First-principles data

| crystal | space group | method | remark | magnetic moment per atom [μB per atom] |
|---|---|---|---|---|
| Na₃Mg₂NbO₆ | Fddd, #70 | DFT (r2SCAN) | - | 0.00 |
| Ag₈Au₂Te₅Br₃₀ | P1̄, #2 | DFT (r2SCAN) | - | 0.00 |
| monoclinic As₂Se₃ | - | r²SCAN+D4 | - | 0.00 |
| Ta₃Nb₂C₅ | I4/mmm, #139 | DFT (r2SCAN) | - | 0.00 |
| PdPtIn₂ | P3̄m1, #164 | DFT (r2SCAN) | - | 0.00 |
| Ca₄SnAs₄ | P4̄2₁c, #114 | DFT (r2SCAN) | - | 0.00 |
| Rh₂NbAl | P4/mmm, #123 | DFT (r2SCAN) | - | 0.00 |
| Ba₃BiO₅ | C2/m, #12 | r²SCAN+rVV10 | - | 0.00 |
| LiCa₃ErO₅ | C2, #5 | r²SCANh | 4f moments left out | 0.00 |
| Bi₂Hf₃₅Ti₁₁O₉₆ | Cm, #8 | DFT (r2SCAN) | - | 0.00 |
| CsNdIr4Si4 | P4mm | DFT (r2SCAN) | 4f moments left out | 0.00 |
| CsErO₂ | P6₃/mmc, #194 | DFT (r2SCAN) | 4f moments left out | 0.00 |
| NaNiP2 | C2/c | DFT (r2SCAN) | - | 0.00 |
| Ge4SbTe3 | R-3m | r²SCAN+rVV10 | - | 0.00 |
| As₇Cl₃ | P3̄, #147 | r²SCAN+rVV10 | - | 0.00 |
| ThSiC₂ | P2₁/c, #14 | DFT (r2SCAN) | - | 0.00 |
| Ca₁₆Si₃BiSbTe₇ | P1, #1 | DFT (r2SCAN) | - | 0.00 |
| V₈Si₃Te₇ | Amm2, #38 | DFT (PBEsol) | - | 0.00 |
| CsHfZrTi₄GaSi₉Te₂ | Pmmm, #47 | r²SCAN+rVV10 | - | 0.00 |
| Ba₂AgInTe₄ | I4̄2m, #121 | r²SCAN+rVV10 | - | 0.00 |
| Mn₈Co₁₃Sb₈ | R3m, #160 | DFT (r2SCAN) | - | 1.35 |
| Na₂Ir₃O₉ | Cmcm, #63 | DFT (r2SCAN) | - | 0.00 |
| KNi₂Al₂Ge₂SbO₁₂ | P1̄, #2 | r²SCAN+U | - | 0.00 |
| K₃B₉C₁₉N₄ | R3m, #160 | DFT (r2SCAN) | - | 0.00 |
| HfCd | P3̄m1, #164 | DFT (r2SCAN) | - | 0.00 |
| ZnBeSc(PO₄)F₄ | I4̄m2, #119 | DFT (r2SCAN) | - | 0.00 |
| Co₂Pd₂Pt | P4/mmm, #123 | DFT (r2SCAN) | - | 1.04 |
| CaCoC₂ | Cmcm, #63 | DFT (r2SCAN) | the magnetic order is undecided | 0.20 |
| Sr₁₀As₂Se₇ | C2/m, #12 | DFT (r2SCAN) | - | 0.00 |
| ScZr₂Pt₂ | I4/mmm, #139 | DFT (PBEsol) | - | 0.00 |
| Rb4LiSc2CuP4 | P-42m | r²SCAN+rVV10 | - | 0.00 |
| LiAcMo₆Se₆S₂ | P1, #1 | r²SCAN+rVV10 | - | 0.00 |